First-principles data

crystal, space group, case, method, remark, result
3C-silicon carbide, -, "vanadium on the C site, charge +1, 2 unpaired electrons, V relaxed off the site, like an interstitial beside a vacancy", DFT (r2SCAN), -, V–Si distance for the 2nd to 3rd nearest Si atoms among the neighbors of V and of its initial site 2.23 Å; V–Si bond-stretching force constant k (2nd–3rd closest Si among the neighbours of V and of its original site) 15.3 eV/Å²; vanadium–silicon separation for the 4th closest Si in the combined coordination environment of V and its unrelaxed site 2.99 Å; stretching constant k(V–Si) for the 4th nearest Si among atoms neighboring V or its starting site -1.1 eV/Å²
HfO2 on GaAs(110), -, Ga atom (bonded to 1 O at 1.98 Å and 3 As at 2.46 to 2.48 Å; 2.5 Å from the defect's centre; 1.0 Å into the GaAs from the interface) at an As dangling bond (backed by three Ga) (charge 0; spin moment 1 μB; 1.1 Å into the GaAs from the interface) in a stack, hybrid DFT (HSE06), one small model of the interface, IAO atomic charge of gallium in the electronic ground state 0.29 e
glassy GeO₂, -, one He atom, r2SCAN+rVV10, not checked against measurements; a learned potential made the glass, "median lowest-site insertion energy E_ins (5 cells, free-gas reference, negative = bound) -0.04 eV; energy of solution from the free gas into the most stable site, zero-point energy included (negative if bound, median of 5 simulation cells) -0.02 eV"
amorphous In-Zn mixed oxide with a molar In-to-Zn ratio of 1:1, -, "In atom (neighbours O at 2.09, 2.10, 2.15, 2.15 and 2.20 Å; nearest metal Zn at 2.99 Å; 2.35 Å from the defect) at an O vacancy (charge +2; the missing O was bonded to 4 In; nearest metals In at 2.2 Å, In at 2.3 Å, In at 2.4 Å, In at 2.8 Å and Zn at 3.2 Å)", HSE06 on r2SCAN geometries, "such values missed their lab check, which had only other elements; a learned potential made the glass", ¹¹⁵In quadrupole coupling C_Q (eQV_zz/h) 356 MHz; quadrupolar asymmetry parameter η_Q 0.01
the gas-phase dissociative electron attachment e⁻ + Hf(CF3)(NMe2)3 → Hf(NMe2)3 + CF3⁻, -, -, B2GP-PLYP-D3(BJ)//ωB97X-D3(BJ), not checked against measurements, "E_th (thermochemical, 0 K) 2.12 eV"
barium fluoride, #225, "fluorite-type structure, in tension along [110], other stresses relaxed", DFT (r2SCAN), not checked against measurements; in r2SCAN an instability sets in before the peak, engineering tensile strain at peak stress 25 %
amorphous In-Zn mixed oxide with a molar In-to-Zn ratio of 1:3, -, "Zn atom (bonded to 4 O; 3.90 Å from the defect) at an O vacancy holding two H (charge 0; as two H on metals; the missing O was bonded to 4 Zn; nearest metals Zn at 1.7 Å, Zn at 2.0 Å, Zn at 2.5 Å, Zn at 3.1 Å and Zn at 3.4 Å)", DFT (r2SCAN), not checked against measurements; a learned potential made the glass; includes a lasting rearrangement of the glass; with the core hole its sign may differ, initial-state contribution to the Zn 1s binding energy shift from the average over Zn atoms in the defect-free film 0.34 eV; initial-state chemical shift of the Zn 1s XPS binding energy from the same atom's defect-free value 0.01 eV
"hydroxylated α-Al₂O₃(0001), with 15.3 bridging OH per nm²", -, "reaction O-H* + O-Zn(OH)* → (O)2Zn* + H2O (condensation; following O-H* + ZnMe2 → O-ZnMe* + CH4 and then O-ZnMe* + H2O → O-Zn(OH)* + CH4; the grafted Zn is bonded to one O and two OH of the surface), 1.37 nm² cell", transition-state theory on r2SCAN+rVV10, not checked against measurements; the products lie above the transition state, barrier-crossing rate constant at 100 °C expressed as log10(k/s⁻¹) -1.3; barrier-crossing rate constant at 200 °C expressed as log10(k/s⁻¹) 1.4; barrier-crossing rate constant at 300 °C expressed as log10(k/s⁻¹) 3.2; barrier-crossing rate constant at 400 °C expressed as log10(k/s⁻¹) 4.4
cubic Y2O3, Ia-3, "Fe on Y's site, on the Y site with 6 O neighbours at a mean 2.28 Å, net spin 4 μB at charge +1 and 5 μB at charge 0", hybrid DFT (HSE06), -, total mass-weighted distortion ΔQ (+1/0) 2.51 amu^½ Å; maximum atomic displacement between charge states +1 and 0 0.21 Å
"InGaZnO₄ (amorphous, low density, 5.53 g/cm³)", -, "In atom (neighbours O at 2.01, 2.11, 2.16, 2.17 and 2.22 Å; nearest metal Ga at 2.93 Å; 5.87 Å from the defect) at an O vacancy holding one H (charge 0; as H on metal; the missing O was bonded to 1 In, 1 Ga and 1 Zn; nearest metals Ga at 1.7 Å, Zn at 2.2 Å, In at 2.3 Å, Ga at 2.8 Å and Ga at 3.3 Å)", HSE06 on r2SCAN geometries, not checked against measurements; a learned potential made the glass; it may ionize in a larger cell; this method's Ga and In couplings were 30 to 70% too small in two measured radicals; the isotropic part lacks core polarization; this form is never the stable one in HSE06, ¹¹⁵In hyperfine tensor average (A_xx + A_yy + A_zz)/3 181 MHz; principal ¹¹⁵In hyperfine coupling constant of least magnitude 178 MHz; principal value of A(¹¹⁵In) with the second-largest magnitude 178 MHz; largest-magnitude eigenvalue of the In-115 hyperfine matrix 186 MHz
(101) surface of α-cristobalite SiO₂ with 4.9 Q³ silanols/nm², -, "band of the O-H stretch of OH bonded to Si (one mode per cell) at the reacting site before the step Ga-O-H* + HfCl4 → Ga-O-HfCl3* + HCl (earlier: GaMe3 binds at O-H and loses Me as CH4, then H2O replaces the grafted group's Me with OH, releasing CH4 (twice)), 1.6 nm² cell", rev-vdW-DF2, such values missed their lab check in r2SCAN+rVV10, harm. freq. 3646 cm^-1
"SiH₂(OH)–GeH₃ + H2O (aqueous Si–Ge cleavage assisted by NH₃, SiGe cluster model)", -, "3 further explicit waters, etchant at 1 mol/L, associative path", ωB97M-V/SMD//B3LYP-D4, this method missed its lab check; ωB97M-V's barriers for Ge and SiGe are far above those from measured etch rates, Gibbs free energy barrier at 25 °C (largest rise from the reactants or any preceding minimum) 49.0 kJ/mol; log10 of the Eyring rate constant per bond (s⁻¹) at 25 °C and 1 M etchant 4.2; log_10 of the per-bond second-order Eyring rate constant (M⁻¹ s⁻¹) at 25 °C in the dilute limit 4.2